First-principles data

Compound; Case; Method; Remark; Result
amorphous ternary oxide containing indium and zinc in a mole ratio of 2 to 1; In atom (bonded to 6 O at 2.09 to 2.41 Å), quenched sample no. 2, free of defects; r²SCAN with semicore states; "such values missed their lab check, which had only other elements; a learned potential made the glass"; indium-115 quadrupolar coupling C_Q -323 MHz
non-crystalline InGaZnO₄; "In atom (bonded to 6 O; 3.75 Å from the defect) at an O vacancy (charge 0; the missing O was bonded to 3 In and 1 Ga; nearest metals Ga at 1.8 Å, In at 2.0 Å, In at 2.3 Å, In at 2.6 Å and Ga at 3.6 Å)"; HSE06 on r²SCAN geometries; "such values missed their lab check, which had only other elements; a learned potential made the glass; it may ionize in a larger cell"; indium-115 quadrupolar coupling C_Q 160 MHz
a-InGaZnO (In:Ga:Zn = 1:1:2); "In atom (bonded to 6 O; 3.44 Å from the defect) at interstitial H (charge +1; as a hydroxyl; nearest metals Zn at 2.3 Å, Zn at 2.5 Å, Ga at 2.5 Å, In at 2.9 Å and Ga at 3.0 Å)"; LAK on r²SCAN geometries; "such values missed their lab check, which had only other elements; a learned potential made the glass"; indium-115 quadrupolar coupling C_Q -173 MHz
amorphous ternary oxide containing indium and zinc in a mole ratio of 1 to 2; In atom (bonded to 5 O at 2.09 to 2.31 Å), quenched sample no. 1, free of defects; r2SCAN meta-GGA; "such values missed their lab check, which had only other elements; a learned potential made the glass"; "indium-115 quadrupolar coupling C_Q -151 MHz; EFG asymmetry parameter η 0.87"
a-InGaZnO (In:Ga:Zn = 5:1:3); In atom (bonded to 5 O at 2.10 to 2.14 Å), quenched sample no. 3, free of defects; r²SCAN with semicore states; "such values missed their lab check, which had only other elements; a learned potential made the glass"; indium-115 quadrupolar coupling C_Q 189 MHz
amorphous In-Ga oxide (In:Ga = 1:1); "In atom (with a share of the trapped electrons; neighbours O at 2.12, 2.31, 2.34, 2.37 and 2.48 Å; nearest metal In at 2.98 Å; 1.89 Å from the defect) at an O vacancy (charge 0; the missing O was bonded to 3 In; nearest metals In at 1.7 Å, In at 1.9 Å, In at 2.6 Å, Ga at 3.4 Å and Ga at 3.5 Å)"; LAK on r²SCAN geometries; "such values missed their lab check, which had only other elements; a learned potential made the glass"; "indium-115 quadrupolar coupling C_Q -276 MHz; EFG asymmetry parameter η 0.23"
a-InGaZnO (In:Ga:Zn = 3:1:1); "In atom (bonded to 5 O; 2.97 Å from the defect) at interstitial H (charge -1; as a hydroxyl; nearest metals In at 2.7 Å, In at 2.8 Å, In at 2.9 Å, In at 3.0 Å and Zn at 3.1 Å)"; HSE06 on r²SCAN geometries; "such values missed their lab check, which had only other elements; a learned potential made the glass; metals trap two of the electrons, and in HSE06 such forms are almost never as stable as charge +1; includes a lasting rearrangement of the glass"; indium-115 quadrupolar coupling C_Q 74 MHz
a-InGaZnO (In:Ga:Zn = 10:1:1); "In atom (bonded to 6 O; 3.87 Å from the defect) at an O vacancy holding two H (charge +2; as one H on metal and a hydroxyl; the missing O was bonded to 3 In and 1 Zn; nearest metals In at 1.9 Å, In at 2.3 Å, Zn at 2.6 Å, In at 2.8 Å and In at 3.4 Å)"; LAK on r²SCAN geometries; "such values missed their lab check, which had only other elements; a learned potential made the glass"; indium-115 quadrupolar coupling C_Q -346 MHz
a-InGaZnO (In:Ga:Zn = 1:4:1); "In atom (bonded to 5 O; 2.97 Å from the defect) at interstitial H (charge +1; as a hydroxyl; nearest metals Ga at 2.5 Å, Zn at 2.5 Å, In at 3.0 Å, Ga at 3.4 Å and In at 3.4 Å)"; HSE06 on r²SCAN geometries; "such values missed their lab check, which had only other elements; a learned potential made the glass"; indium-115 quadrupolar coupling C_Q 235 MHz
a-InGaZnO (In:Ga:Zn = 1:2:1); "In atom (bonded to 6 O; 2.72 Å from the defect) at interstitial H (charge +1; as a hydroxyl; nearest metals Ga at 2.4 Å, Zn at 2.7 Å, In at 2.7 Å, Ga at 2.8 Å and In at 3.0 Å)"; r2SCAN meta-GGA; "such values missed their lab check, which had only other elements; a learned potential made the glass"; "indium-115 quadrupolar coupling C_Q 234 MHz; EFG asymmetry parameter η 0.35"
amorphous In-Zn oxide (In:Zn = 1:1); "In atom (bonded to 6 O; 2.82 Å from the defect) at interstitial H (charge -1; as a hydroxyl; nearest metals Zn at 2.5 Å, In at 2.6 Å, In at 2.7 Å, Zn at 2.8 Å and In at 2.8 Å)"; LAK on r²SCAN geometries; "such values missed their lab check, which had only other elements; a learned potential made the glass; it may ionize in a larger cell; metals trap two of the electrons, and in HSE06 such forms are almost never as stable as charge +1; includes a lasting rearrangement of the glass"; indium-115 quadrupolar coupling C_Q -93 MHz
a-InGaZnO (In:Ga:Zn = 2:1:1); "In atom (bonded to 5 O; 3.53 Å from the defect) at an O vacancy (charge +2; the missing O was bonded to 2 In and 1 Zn; nearest metals In at 2.2 Å, Zn at 2.4 Å, In at 2.4 Å, In at 3.1 Å and Zn at 3.2 Å)"; HSE06 on r²SCAN geometries; "such values missed their lab check, which had only other elements; a learned potential made the glass; the sign means little, as η is near 1"; indium-115 quadrupolar coupling C_Q -328 MHz
a-InGaZnO (In:Ga:Zn = 2:2:1); "In atom (with a share of the trapped electrons; neighbours O at 2.18, 2.23, 2.27, 2.29 and 2.42 Å; nearest metal Ga at 2.64 Å; 2.75 Å from the defect) at interstitial H (charge -1; as a hydroxyl; nearest metals Zn at 2.3 Å, Ga at 2.4 Å, Ga at 2.4 Å, In at 2.8 Å and In at 2.9 Å)"; HSE06 on r²SCAN geometries; "such values missed their lab check, which had only other elements; a learned potential made the glass; it may ionize in a larger cell; metals trap two of the electrons, and in HSE06 such forms are almost never as stable as charge +1"; "indium-115 quadrupolar coupling C_Q -300 MHz; EFG asymmetry parameter η 0.28"
amorphous ternary oxide containing indium and gallium in a mole ratio of 3 to 1; "In atom (bonded to 6 O; to 5 O without the defect; 3.92 Å from the defect) at an O vacancy (charge 0; the missing O was bonded to 2 In and 1 Ga; nearest metals Ga at 1.6 Å, In at 2.0 Å, In at 2.6 Å, In at 2.9 Å and In at 3.7 Å)"; r2SCAN meta-GGA; "such values missed their lab check, which had only other elements; a learned potential made the glass"; "indium-115 quadrupolar coupling C_Q 116 MHz; EFG asymmetry parameter η 0.55"
a-InGaZnO (In:Ga:Zn = 3:1:2); In atom (bonded to 5 O at 2.03 to 2.28 Å), quenched sample no. 6, free of defects; r2SCAN meta-GGA; "such values missed their lab check, which had only other elements; a learned potential made the glass"; "indium-115 quadrupolar coupling C_Q -319 MHz; EFG asymmetry parameter η 0.28"
amorphous In-Ga-Zn oxide (In:Ga:Zn = 4:1:1); "In atom (bonded to 5 O; 3.80 Å from the defect) at interstitial H (charge -1; as H on metal; nearest metals Zn at 1.8 Å, In at 1.8 Å, In at 2.8 Å, Ga at 2.9 Å and In at 3.0 Å)"; r2SCAN meta-GGA; "such values missed their lab check, which had only other elements; a learned potential made the glass; usually not the lowest form at this charge"; "indium-115 quadrupolar coupling C_Q 317 MHz; EFG asymmetry parameter η 0.67"
amorphous In-Zn oxide (In:Zn = 1:5); In atom (bonded to 5 O at 2.09 to 2.26 Å), defect-free, quenched sample 2; LAK on r²SCAN geometries; "such values missed their lab check, which had only other elements; a learned potential made the glass; the sign means little, as η is near 1"; indium-115 quadrupolar coupling C_Q 173 MHz
a-InGaZnO (In:Ga:Zn = 5:1:6); In atom (bonded to 6 O at 2.10 to 2.55 Å), quenched sample no. 3, free of defects; r²SCAN with semicore states; "such values missed their lab check, which had only other elements; a learned potential made the glass"; indium-115 quadrupolar coupling C_Q 280 MHz
a-InGaZnO (In:Ga:Zn = 3:2:1); "In atom (bonded to 5 O; 3.81 Å from the defect) at interstitial H (charge +1; as a hydroxyl; nearest metals Zn at 2.4 Å, Ga at 2.5 Å, In at 2.6 Å, In at 2.9 Å and Ga at 3.0 Å)"; LAK on r²SCAN geometries; "such values missed their lab check, which had only other elements; a learned potential made the glass"; indium-115 quadrupolar coupling C_Q -174 MHz
a-InGaZnO (In:Ga:Zn = 1:1:4); "In atom (bonded to 6 O; 3.96 Å from the defect) at an O vacancy (charge +2; the missing O was bonded to 1 In, 1 Ga and 1 Zn; nearest metals In at 2.2 Å, Zn at 2.3 Å, Ga at 2.8 Å, Zn at 3.1 Å and Zn at 3.4 Å)"; HSE06 on r²SCAN geometries; "such values missed their lab check, which had only other elements; a learned potential made the glass"; indium-115 quadrupolar coupling C_Q 159 MHz
a-InGaZnO (In:Ga:Zn = 2:1:2); "In atom (with a share of the trapped electrons; neighbours O at 2.14, 2.15, 2.20 and 2.34 Å; nearest metal Ga at 2.69 Å; 1.87 Å from the defect) at an O vacancy holding one H (charge -1; as H on metal; the missing O was bonded to 1 In, 1 Ga and 2 Zn; nearest metals Ga at 1.5 Å, In at 1.9 Å, Zn at 2.2 Å, In at 3.0 Å and In at 3.6 Å)"; r2SCAN meta-GGA; "such values missed their lab check, which had only other elements; a learned potential made the glass; metals trap two of the electrons, and in HSE06 such forms are almost never as stable as charge +1"; "indium-115 quadrupolar coupling C_Q -257 MHz; EFG asymmetry parameter η 0.69"
a-InGaZnO (In:Ga:Zn = 4:2:3); "In atom (bonded to 5 O; 3.58 Å from the defect) at interstitial H (charge +1; as a hydroxyl; nearest metals Zn at 2.4 Å, Zn at 2.5 Å, Zn at 2.6 Å, In at 2.8 Å and In at 3.6 Å)"; HSE06 on r²SCAN geometries; "such values missed their lab check, which had only other elements; a learned potential made the glass; includes a lasting rearrangement of the glass; the sign means little, as η is near 1"; indium-115 quadrupolar coupling C_Q 147 MHz
amorphous In-Ga oxide (In:Ga = 2:1); "In atom (with a share of the trapped electrons; neighbours O at 2.10, 2.15, 2.25 and 2.27 Å; nearest metal Ga at 2.60 Å; 4.53 Å from the defect) at interstitial H (charge -1; as a hydroxyl; nearest metals Ga at 2.4 Å, In at 2.7 Å, In at 2.8 Å, In at 2.8 Å and In at 3.2 Å)"; LAK on r²SCAN geometries; "such values missed their lab check, which had only other elements; a learned potential made the glass; it may ionize in a larger cell; metals trap two of the electrons, and in HSE06 such forms are almost never as stable as charge +1"; "indium-115 quadrupolar coupling C_Q -323 MHz; EFG asymmetry parameter η 0.83"